Simulation summary

With LAK on r2SCAN geometries, we obtain for Zn₂SnO₄ (P₄₁₂₂) with 3.12% of the Zn atoms replaced by Ga (7.7×10²⁰ cm⁻³) (periodic array of neutral dopants, site beside 6 O, at the undoped r2SCAN lattice, site symmetry 2, no spin-orbit coupling) (remark: not checked against measurements; another form is close in energy, and other methods may prefer it) a Fermi level position above the CBM of 0.946 eV.
Calculations on rhombohedral InGaZnO₄ (R3m) with B substituting for 25% of the Zn (3.1×10²¹ dopants per cm³) (crystal with Ga and Zn in separate layers, periodic array of neutral dopants, at the undoped r2SCAN lattice, site symmetry m, no spin-orbit coupling) with HSE06 on r2SCAN geometries (remark: not checked against measurements; the host is distorted throughout the cell; another form is close in energy, and other methods may prefer it) yield a Fermi level position above the CBM of 2.014 eV.
Calculations on Se-doped GaP (F-43m, 7.7×10²⁰ cm⁻³, 3.12% of P sites substituted) (periodic array of neutral dopants, at the undoped r2SCAN lattice, no spin-orbit coupling) with HSE06 on r2SCAN geometries (remark: not checked against measurements; the sampled k-points may miss some valleys) yield a Fermi level relative to the conduction band minimum of the undoped host at the same electron concentration with a jellium background of 0.232 eV.
Calculations on crystalline BP (F-43m) containing 6.25 S_P impurities per hundred P sites (2.7×10²¹ cm⁻³) (periodic array of neutral dopants, at the undoped r2SCAN lattice, no spin-orbit coupling) with LAK on r2SCAN geometries (remark: not checked against measurements) yield a Fermi level position above the CBM of 0.436 eV.
Calculations on In₂O₃:P (Ia-3, 6.25% of In sites, [P] = 1.9×10²¹ cm⁻³) (periodic array of neutral dopants, site beside 6 O, at the undoped r2SCAN lattice, site symmetry 2, no spin-orbit coupling) with TASK on r2SCAN geometries (remark: not checked against measurements; the host is distorted throughout the cell) yield a rigid-band Fermi level above the CBM of the pristine host at the same electron density of 2.217 eV and a rigid-band DOS at E_F of the host at the same n-type carrier concentration of 3.8e+21 per eV per cm³.
With TASK on r2SCAN geometries, we obtain for heavily tellurium-doped InN (P63mc, 6.25% of the nitrogen replaced, 2.0×10²¹ dopant atoms/cm³) (periodic array of neutral dopants, at the undoped r2SCAN lattice, no spin-orbit coupling) (remark: not checked against measurements) a rigid-band Fermi level above the CBM of the pristine host at the same electron density of 2.061 eV and a rigid-band DOS at E_F of the host at the same n-type carrier concentration of 2.7e+21 per eV per cm³.
With HSE06 on r2SCAN geometries, we obtain for Zn₂SnO₄ (P₄₁₂₂) doped with 3.1×10^21 cm^-3 Sb on Sn sites (25% substitution) (periodic array of neutral dopants, at the undoped r2SCAN lattice, no spin-orbit coupling) (remark: not checked against measurements) a Fermi level relative to the conduction band minimum of the undoped host at the same electron concentration with a jellium background of 2.056 eV.
Calculations on heavily chlorine-doped GaN (P63mc, 2.78% of the nitrogen replaced, 1.2×10²¹ dopant atoms/cm³) (periodic array of neutral dopants, at the undoped r2SCAN lattice, no spin-orbit coupling) with DFT-r2SCAN (remark: not checked against measurements) yield a Fermi level relative to the conduction band minimum of the undoped host at the same electron concentration with a jellium background of 1.808 eV.
Calculations on Zn2SnO4 (P4122) with Mo on 12.5% of the Zn sites (3.1×10²¹ cm⁻³) (periodic array of neutral dopants, site beside 6 O, at the undoped r2SCAN lattice, no spin-orbit coupling) with TASK on r2SCAN geometries (remark: not checked against measurements; the Fermi level is uncertain) yield a Fermi level position above the CBM of 1.678 eV.
With TASK on r2SCAN geometries, we obtain for Nb_Zn-doped MgZnO₂ (Pmc21) at 6.25% site fraction, 1.3×10²¹ Nb/cm³ (ordered alloy, periodic array of neutral dopants, at the undoped r2SCAN lattice, no spin-orbit coupling) (remark: not checked against measurements) a Fermi level relative to the conduction band minimum of the undoped host at the same electron concentration with a jellium background of 1.032 eV.
Calculations on ZnO (P63mc) with P on 6.25% of the Zn sites (2.6×10²¹ cm⁻³) (periodic array of neutral dopants, at the undoped r2SCAN lattice, site symmetry m, no spin-orbit coupling) with TASK on r2SCAN geometries (remark: not checked against measurements) yield a Fermi level relative to the conduction band minimum of the undoped host at the same electron concentration with a jellium background of 1.741 eV.
Calculations on Te-doped InSb (F-43m, 2.3×10²⁰ cm⁻³, 1.56% of Sb sites substituted) (periodic array of neutral dopants, at the undoped r2SCAN+rVV10 lattice, no spin-orbit coupling) with TASK on r2SCAN geometries (remark: not checked against measurements) yield a rigid-band Fermi level above the CBM of the pristine host at the same electron density of 0.899 eV and a rigid-band DOS at E_F of the host at the same n-type carrier concentration of 1.9e+21 per eV per cm³.
Calculations on crystalline AlAs (F-43m) containing 6.25 Sn_Al impurities per hundred Al sites (1.4×10²¹ cm⁻³) (periodic array of neutral dopants, at the undoped r2SCAN lattice, no spin-orbit coupling) with DFT-r2SCAN (remark: not checked against measurements) yield a Fermi level relative to the conduction band minimum of the undoped host at the same electron concentration with a jellium background of 0.490 eV.
With LAK on r2SCAN geometries, we obtain for AlP (F-43m) with Te on 3.12% of the P sites (7.6×10²⁰ cm⁻³) (periodic array of neutral dopants, at the undoped r2SCAN lattice, no spin-orbit coupling) (remark: not checked against measurements; the Fermi level is uncertain) a Fermi level position above the CBM of 0.295 eV.
With TASK on r2SCAN geometries, we obtain for tantalum-doped TiO₂ in the anatase (I41/amd) structure (Ta on 1.56% of Ti sites, 4.6×10²⁰ Ta atoms per cm³) (periodic array of neutral dopants, at the undoped r2SCAN lattice, no spin-orbit coupling) (remark: not checked against measurements) a Fermi level position above the CBM of 0.201 eV.
With LAK on r2SCAN geometries, we obtain for Te-doped AlAs (F-43m, 6.8×10²⁰ cm⁻³, 3.12% of As sites substituted) (periodic array of neutral dopants, at the undoped r2SCAN lattice, no spin-orbit coupling) (remark: not checked against measurements) a rigid-band Fermi level above the CBM of the pristine host at the same electron density of 0.301 eV and a rigid-band DOS at E_F of the host at the same n-type carrier concentration of 3.9e+21 per eV per cm³.
With TASK on r2SCAN geometries, we obtain for crystalline ZnSe (F-43m) containing 6.25 Br_Se impurities per hundred Se sites (1.4×10²¹ cm⁻³) (periodic array of neutral dopants, at the undoped r2SCAN lattice, no spin-orbit coupling) (remark: not checked against measurements; the sampled k-points may miss some valleys) a Fermi level position above the CBM of 1.217 eV.
Calculations on BAs (F-43m) with S on 6.25% of the As sites (2.3×10²¹ cm⁻³) (periodic array of neutral dopants, at the undoped r2SCAN lattice, no spin-orbit coupling) with DFT-r2SCAN (remark: not checked against measurements; the Fermi level is uncertain) yield a Fermi level position above the CBM of 0.416 eV.
Calculations on MgZnO2 (Pmc21) with Sb on 6.25% of the Mg sites (1.3×10²¹ cm⁻³) (ordered alloy, periodic array of neutral dopants, at the undoped r2SCAN lattice, site symmetry m, no spin-orbit coupling) with TASK on r2SCAN geometries (remark: not checked against measurements; another form is close in energy, and other methods may prefer it; the Fermi level is uncertain) yield a Fermi level position above the CBM of 0.551 eV.
With TASK on r2SCAN+rVV10 geometries, we obtain for WSe₂ (2H polytype, P63/mmc) containing 3.2×10²⁰ Cl atoms per cm³ on 1% of its Se lattice sites (bulk layered crystal, periodic array of neutral dopants, at the undoped r2SCAN+rVV10 lattice, no spin-orbit coupling) (remark: not checked against measurements) a rigid-band Fermi level above the CBM of the pristine host at the same electron density of 0.094 eV and a rigid-band DOS at E_F of the host at the same n-type carrier concentration of 6.2e+21 per eV per cm³.
With DFT-r2SCAN, we obtain for cubic BN (F-43m) with Se on 3.12% of the N sites (2.7×10²¹ cm⁻³) (periodic array of neutral dopants, at the undoped r2SCAN lattice, no spin-orbit coupling) (remark: not checked against measurements; the Fermi level is uncertain) a Fermi level position above the CBM of 0.648 eV.
With TASK on r2SCAN geometries, we obtain for BAs (F-43m) with S on 3.12% of the As sites (1.1×10²¹ cm⁻³) (periodic array of neutral dopants, at the undoped r2SCAN lattice, no spin-orbit coupling) (remark: not checked against measurements) a Fermi level position above the CBM of 0.293 eV.
With DFT-r2SCAN, we obtain for Ta-doped α-Ga₂O₃ (R-3c) with 6.25% of the Ga sites substituted (2.6×10²¹ cm⁻³) (periodic array of neutral dopants, at the undoped r2SCAN lattice, no spin-orbit coupling) (remark: not checked against measurements; dopant states pin the Fermi level, so the carrier count is an estimate) a Fermi level position above the CBM of 0.926 eV.
Calculations on Zn₂SnO₄ (P₄₁₂₂) doped with 3.1×10^21 cm^-3 Al on Zn sites (12.5% substitution) (periodic array of neutral dopants, site beside 6 O, at the undoped r2SCAN lattice, no spin-orbit coupling) with DFT-r2SCAN (remark: not checked against measurements) yield a rigid-band Fermi level above the CBM of the pristine host at the same electron density of 1.912 eV and a rigid-band DOS at E_F of the host at the same n-type carrier concentration of 3.6e+21 per eV per cm³.
Calculations on Sb_Zn-doped MgZnO₂ (Pmc21) at 6.25% site fraction, 1.3×10²¹ Sb/cm³ (ordered alloy, periodic array of neutral dopants, at the undoped r2SCAN lattice, site symmetry m, no spin-orbit coupling) with LAK on r2SCAN geometries (remark: not checked against measurements; another form is close in energy, and other methods may prefer it) yield a rigid-band Fermi level above the CBM of the pristine host at the same electron density of 1.084 eV and a rigid-band DOS at E_F of the host at the same n-type carrier concentration of 2.3e+21 per eV per cm³.
Calculations on rhombohedral InGaZnO₄ (R3m) with Ta substituting for 11.1% of the Ga (1.4×10²¹ dopants per cm³) (crystal with Ga and Zn in separate layers, periodic array of neutral dopants, at the undoped r2SCAN lattice, site symmetry m, no spin-orbit coupling) with DFT-r2SCAN (remark: not checked against measurements; another form is close in energy, and other methods may prefer it) yield a Fermi level position above the CBM of 1.800 eV.
With LAK on r2SCAN geometries, we obtain for W_Ti-doped cubic SrTiO₃ (Pm-3m) at 12.5% Ti-site occupancy (2.1×10^21 cm^-3) (periodic array of neutral dopants, at the undoped r2SCAN lattice, no spin-orbit coupling) (remark: not checked against measurements) a Fermi level relative to the conduction band minimum of the undoped host at the same electron concentration with a jellium background of 0.336 eV.
With DFT-r2SCAN, we obtain for S-doped AlP (F-43m, 3.8×10²⁰ cm⁻³, 1.56% of P sites substituted) (periodic array of neutral dopants, at the undoped r2SCAN lattice, no spin-orbit coupling) (remark: not checked against measurements) a rigid-band Fermi level above the CBM of the pristine host at the same electron density of 0.234 eV and a rigid-band DOS at E_F of the host at the same n-type carrier concentration of 2.7e+21 per eV per cm³.
With LAK on r2SCAN geometries, we obtain for cubic SrTiO3 (Pm-3m) with Sb on 3.7% of the Ti sites (6.2×10²⁰ cm⁻³) (periodic array of neutral dopants, at the undoped r2SCAN lattice, no spin-orbit coupling) (remark: not checked against measurements; forms that distort the whole host were lower) a rigid-band Fermi level above the CBM of the pristine host at the same electron density of 0.108 eV and a rigid-band DOS at E_F of the host at the same n-type carrier concentration of 9.5e+21 per eV per cm³.
With DFT-r2SCAN, we obtain for InGaZnO4 (R3m) with I on 1.56% of the O sites (7.7×10²⁰ cm⁻³) (crystal with Ga and Zn in separate layers, periodic array of neutral dopants, site beside 1 Ga and 3 Zn, at the undoped r2SCAN lattice, no spin-orbit coupling) (remark: not checked against measurements) a rigid-band Fermi level above the CBM of the pristine host at the same electron density of 1.000 eV and a rigid-band DOS at E_F of the host at the same n-type carrier concentration of 1.5e+21 per eV per cm³.
Calculations on rhombohedral InGaZnO₄ (R3m) with B substituting for 11.1% of the Zn (1.4×10²¹ dopants per cm³) (crystal with Ga and Zn in separate layers, periodic array of neutral dopants, at the undoped r2SCAN lattice, site symmetry m, no spin-orbit coupling) with DFT-r2SCAN (remark: not checked against measurements; another form is close in energy, and other methods may prefer it) yield a rigid-band Fermi level above the CBM of the pristine host at the same electron density of 1.338 eV and a rigid-band DOS at E_F of the host at the same n-type carrier concentration of 2.1e+21 per eV per cm³.
With LAK on r2SCAN geometries, we obtain for In2O3 (Ia-3) with Ce on 3.12% of the In sites (9.5×10²⁰ cm⁻³) (periodic array of neutral dopants, site beside 6 O, at the undoped r2SCAN lattice, site symmetry 2, no spin-orbit coupling) (remark: not checked against measurements; another form is close in energy, and other methods may prefer it; dopant states pin the Fermi level, so the carrier count is an estimate) a rigid-band Fermi level above the CBM of the pristine host at the same electron density of 0.668 eV and a rigid-band DOS at E_F of the host at the same n-type carrier concentration of 8.9e+20 per eV per cm³.